Computed values

* the reaction CO2* → CO* + O* on Si-terminated tetragonal MoSi2(112) precovered with 12.1 O per nm², 1.24 nm² cell: rev-vdW-DF2 (remark: this method missed its lab check on clean surfaces' barriers; the surface itself rearranges; the layer has a lower arrangement that the search missed; the barrier may be too high, as the path starts above the reactants' lowest state; the layer rearranges into a higher form than its reference, and a lower one may exist; may include a further rebuilding of the surface) reaction barrier measured from the adsorbed reactant 1.10 eV
* the reaction cyclo[CH(SiCl2)CHCHCHCH]* → (Cp)* + SiCl2* on Co/Si-terminated CoSi2(110): r²SCAN+rVV10//rev-vdW-DF2 (remark: the same calculation in rev-vdW-DF2 missed its lab check; the saddle has no imaginary mode on a rigid slab) reaction barrier measured from the adsorbed reactant 0.84 eV
* reaction Sc(MeCp)2* → Sc(cyclo[C(CH2)CHCHCHCH])(MeCp)* + H* on Al/Sc-terminated Al3Sc(111): rev-vdW-DF2 (remark: this method missed its lab check) reaction barrier measured from the adsorbed reactant 1.24 eV
* WF$_2$* → WF* + F* on W(110): optB88-vdW//rev-vdW-DF2 (remark: the same calculation in rev-vdW-DF2 missed its lab check) reaction barrier measured from the adsorbed reactant 0.71 eV
* elementary step CH$_3$NH* → CH$_3$* + NH* on CoAl(110) with mixed Al/Co termination: optB88-vdW//rev-vdW-DF2 (remark: the same calculation in rev-vdW-DF2 missed its lab check) reaction barrier measured from the adsorbed reactant 1.31 eV
* reaction Cu(acac)2* → Cu(acac)* + acac* on Al-terminated θ-CuAl2(001) precovered with 5.5 C2H5 per nm², 1.83 nm² cell, acac: acetylacetonate: rev-vdW-DF2 (remark: this method missed its lab check on clean surfaces' barriers; the surface itself rearranges; it may split as it lands; the layer rearranges into a higher form than its reference, and a lower one may exist; getting through the layer probably has a higher barrier) reaction barrier measured from the adsorbed reactant 0.03 eV
* decomposition of HfNCl$_2$* into HfCl$_2$* and N* over Hf/N-terminated HfN(100): RPBE//rev-vdW-DF2 (remark: the program warned about an electronic state) reaction barrier measured from the adsorbed reactant 3.12 eV
* Al(CH$_3$)F$_2$* → Al(CH$_3$)F* + F* on Ru(0001): rev-vdW-DF2 (remark: this method missed its lab check) reaction barrier measured from the adsorbed reactant 0.96 eV, transition-state energy relative to the gas-phase reactant -0.45 eV
* the reaction Mo(NH2)I3* → MoI3* + NH2* on Mo/N-terminated β-Mo2N(001): rev-vdW-DF2 (remark: this method missed its lab check; the program warned about an electronic state; close to its periodic image, so may depend on the cell's size; further bonds break past the saddle) reaction barrier measured from the adsorbed reactant 1.22 eV
* the reaction chain-C6* → CCCCC* + C* on Si-terminated Mo3Si(110), chain-C6: a chain of bare carbon atoms: rev-vdW-DF2 (remark: this method missed its lab check) reaction barrier measured from the adsorbed reactant 1.03 eV
* MoO$_2$Cl$_2$(ads) → MoO$_2$Cl(ads) + Cl(ads) on Mo(110) at a NH precoverage of 10.7 nm⁻², 1.12 nm² cell: optB88-vdW//rev-vdW-DF2 (remark: the same calculation in rev-vdW-DF2 missed its lab check on clean surfaces' barriers; the layer rearranges into a higher form than its reference, and a lower one may exist; only an estimate, as no saddle converged) reaction barrier measured from the adsorbed reactant 0.86 eV, transition-state energy relative to the gas-phase reactant -1.87 eV, change in transition-state energy from the clean surface, with both energies relative to the gas 2.60 eV
* SiIN(CH$_3$)$_2$_ad → N(CH$_3$)$_2$_ad + SiI_ad on ZrSi$_2$(021) (Si-term., c < a < b): rev-vdW-DF2 (remark: this method missed its lab check) reaction barrier measured from the adsorbed reactant 0.41 eV
* the reaction CH2NH2* → CH2* + NH2* on Si-terminated tetragonal WSi2(112): RPBE//rev-vdW-DF2 reaction barrier measured from the adsorbed reactant 1.08 eV
* SiBr$_3$I* dissociation into SiBr$_3$* and I* on the Si-terminated C49-TiSi$_2$(021) surface (a < c < b): r²SCAN+rVV10//rev-vdW-DF2 (remark: the same calculation in rev-vdW-DF2 missed its lab check) reaction barrier measured from the adsorbed reactant 0.07 eV, transition-state energy relative to the gas-phase reactant -0.42 eV
* the reaction cyclo[CH2CH2CH2CHCH]* → cyclo[CH2CH2CHCHCH]* + H* on Si-terminated Mo5Si3(110): rev-vdW-DF2 (remark: this method missed its lab check) reaction barrier measured from the adsorbed reactant 0.90 eV, transition-state energy relative to the gas-phase reactant -0.65 eV
* cleavage of hydrogen from surface-bound CH$_3$C(CH$_3$)N, with CH$_3$C(CH$_2$)N and H both staying adsorbed, on NiSi$_2$(111) terminated by silicon: rev-vdW-DF2 (remark: this method missed its lab check) reaction barrier measured from the adsorbed reactant 1.11 eV
* CH$_2$CHCHCHO* → CH$_2$CHCHCO* + H* on Ir(211): rev-vdW-DF2 (remark: this method missed its lab check) reaction barrier measured from the adsorbed reactant 0.78 eV
* cleavage of hydrogen from surface-bound CH$_2$CH, with CH$_2$C and H both staying adsorbed, on NbSi$_2$(10$\bar{1}$2) terminated by silicon: rev-vdW-DF2 (remark: this method missed its lab check; the barrier may be far too high, as the path may not begin at the reactant's lowest pose) reaction barrier measured from the adsorbed reactant 0.75 eV
* the reaction SiI4* → SiI3* + I* on Ni/Si-terminated NiSi(111): optB88-vdW//rev-vdW-DF2 (remark: the same calculation in rev-vdW-DF2 missed its lab check; the saddle is mainly another motion than the bond's breaking) reaction barrier measured from the adsorbed reactant 0.03 eV, transition-state energy relative to the gas-phase reactant -0.88 eV
* CH$_2$C(CH$_2$)NH* → CH$_2$C(CH$_2$)N* + H* on Cu(111): optB88-vdW//rev-vdW-DF2 (remark: the same calculation in rev-vdW-DF2 missed its lab check) reaction barrier measured from the adsorbed reactant 1.70 eV
* reaction CH2C* → CH2* + C* on N-terminated ε-TaN(10-11): rev-vdW-DF2 (remark: this method missed its lab check) reaction barrier measured from the adsorbed reactant 2.04 eV
* reaction Al(CH2CHCH2)(N(CH3)2)2* → Al(N(CH3)2)2* + CH2CHCH2* on Al/Ir-terminated IrAl(110): rev-vdW-DF2 (remark: this method missed its lab check) reaction barrier measured from the adsorbed reactant 0.60 eV, transition-state energy relative to the gas-phase reactant -2.99 eV
* the reaction Co(PF3)* → Co* + PF3* on Co/Si-terminated CoSi(100) precovered with 15.4 Si per nm², 1.17 nm² cell: RPBE//rev-vdW-DF2 (remark: the surface itself rearranges; the layer rearranges into a higher form than its reference, and a lower one may exist; the barrier may be too high, as the path starts above the reactants' lowest state) reaction barrier measured from the adsorbed reactant 1.36 eV, reverse reaction barrier with respect to separately adsorbed products 0.44 eV
* the reaction cyclo[CCHCH(O)CHCHCH]* → cyclo[CCCH(O)CHCHCH]* + H* on Rh(211): r²SCAN+rVV10//rev-vdW-DF2 (remark: the same calculation in rev-vdW-DF2 missed its lab check; the slab's lower magnetic state isn't used) reaction barrier measured from the adsorbed reactant 0.26 eV